Computed values

* Fe3Co5Pt (space group #44): HSE06 net magnetization 2.1 μB per atom